Calculated properties

According to r2SCAN, a neutral In vacancy (site 2 of 6) in In6P2As3Sb (space group P3m1) (36-atom cell, chemical potentials of the pure elements) has a formation energy E_f of 1.97 eV.
At the PBEsol level, a neutral Pt vacancy in CaPdPtGe2 (space group I-4m2) (25-atom cell, chemical potentials of the pure elements) shows a formation energy E_f of 1.37 eV.
According to r²SCAN+D3(BJ)-ATM, a neutral Se vacancy (next to 1 Pt and 2 Sn) in a sheet of SnPtS2Se2 (36-atom cell, chemical potentials of the pure elements) (remark: doubtful: it includes the strain energy of another functional's geometry) has a formation energy E_f of 1.42 eV.
According to r2SCAN, a neutral Zn vacancy in ScCo4Zn (space group F-43m) (24-atom cell, from the pure elements) has a formation energy E_f of 2.12 eV.
At the HSE06 level, a neutral Ni vacancy (13-fold site) in Ni5Si2 (space group Cccm) (28-site supercell, μ_Si at the Si-rich limit) (remark: doubtful: it includes the strain energy of another functional's geometry) shows a formation energy E_f of 0.65 eV.
According to HSE06, a neutral Zn vacancy in ZnIn2Se4 (space group P-42m) (28-atom cell, chemical potentials of the pure elements) (remark: doubtful: it includes the strain energy of another functional's geometry) has a formation energy E_f of 3.52 eV.
According to r2SCAN, a neutral Bi vacancy (9-fold site) in Ba7Bi3O2 (space group I4/mmm) (24-atom cell, chemical potentials of the pure elements) has a formation energy E_f of 4.08 eV.
According to PET-OMat-S+D3(BJ) (machine-learned potential), a neutral Cr vacancy in CrTe2I (space group C2/m) (24-atom cell, chemical potentials of the pure elements) has a formation energy E_f of 1.72 eV.
According to PBEsol, neutral H at an interstitial site in HfNiAl5 (space group P4/mmm) (28-atom cell, chemical potentials of the pure elements) has a formation energy E_f of 0.07 eV.
According to SevenNet-l3i5 (machine-learned potential), a neutral Sc vacancy (12-fold site) in Sc4CSe3 (space group Cmmm) (32-atom cell, chemical potentials of the pure elements) has a formation energy E_f of 2.09 eV.
At the HSE06 level, a neutral Ba vacancy (site 1 of 3) in Ba5LaO6 (space group C2/m) (36-atom cell, from the pure elements) (remark: doubtful: it includes the strain energy of another functional's geometry) shows a formation energy E_f of 0.31 eV.
At the r2SCAN level, a neutral Si vacancy (site 8 of 9) in Sn4GeSi9 (space group Cm) (42-atom cell, chemical potentials of the pure elements) (remark: doubtful: a label or description may not fit the structure that was computed) shows a formation energy E_f of 1.50 eV.